First-principles data

NbPd2Al (P4/mmm, no. 123) (at 6 GPa) was studied in DFT (r2SCAN), where its dilatation ΔV/V equals -2.918 %.

Within hybrid DFT (HSE06), Na3In3SeS5 (P31m, no. 157) (at 1.5 GPa) is found to have a dilatation ΔV/V of -2.826 %.

PbBrI (R-3m) (at 1 GPa) was studied in HSE06+D3, where its dilatation ΔV/V equals -7.213 %.

Within DFT (r2SCAN), Cu4S3O (I-42m, no. 121) (at 7.5 GPa) is found to have a dilatation ΔV/V of -7.217 %.

Within DFT (r2SCAN), CaZrN2 (R-3m, no. 166) (at 1.5 GPa) is found to have a dilatation ΔV/V of -0.841 %.

InBN2 (P-4m2, no. 115) (at 4.5 GPa) was studied in DFT (r2SCAN), where its dilatation ΔV/V equals -1.945 %.

Within r2SCAN+D3(BJ), tetradymite-type Sb2SeTe2 (R-3m) (at 1 GPa) is found to have a dilatation ΔV/V of -2.885 %.

Within DFT (r2SCAN), GeSiC (P3m1) (at 3 GPa) is found to have a dilatation ΔV/V of -2.198 %.